[PBEsol] MnVCo6Si4 (space group C2/m, No. 12): average of the 14 shortest interatomic distances from the Si site = 2.568 Å